DFT results

At the HSE06 hybrid DFT level, the In-N pair (In(Hf)–N(O)) in monoclinic hafnium oxide (charge -1, spin 1/2, on the O site with 3 Hf at a mean 2.08 Å, about C1 symmetry, nucleus: In with 1 N at 2.11 Å and 5 O at 2.11 to 2.26 Å, part of the defect, 2.11 Å from the atom with the most spin) (remark: this charge is never the stable one) shows a ¹¹⁵In nuclear quadrupole coupling constant of -184 MHz, a quadrupolar asymmetry parameter ηQ of 0.34, a Voronoi atomic spin population ρ of -0.001 electrons, a spin-up minus spin-down s occupation in the atom's PAW sphere of -0.008 electrons, a Np↑ − Np↓ in the atom's PAW sphere of -0.005 electrons and a Nd↑ − Nd↓ in the atom's PAW sphere of 0.004 electrons.
At the r2SCAN on HSE06 geometries level, a Cd substitutional on In (Cd(In)) in bixbyite indium oxide [Ia-3, cubic] (charge 0, spin 1/2, on the In site with 6 O at a mean 2.19 Å, about C2 symmetry, nucleus: In with 6 O at 2.13 to 2.23 Å, 2.22 Å from the atom with the most spin, mean of 2 alike) shows a ¹¹⁵In nuclear quadrupole coupling constant of 115 MHz and a Voronoi atomic spin population ρ of -0.001 electrons.
At the PBEsol on HSE06 geometries level, the Sn-vacancy pair (Sn(In)–V(In)) in InGaZnO4 (IGZO) [P2/m, monoclinic] (Ga and Zn ordered in rows, charge -1, spin 1/2, on the In site with 6 O at a mean 2.19 Å and the In site with 6 O at a mean 2.19 Å, about C1 symmetry, nucleus: In with 6 O at 2.11 to 2.27 Å, 3.98 Å from the atom with the most spin) shows a ¹¹⁵In nuclear quadrupole coupling constant of -140 MHz and a Voronoi atomic spin population ρ of 0.000 electrons.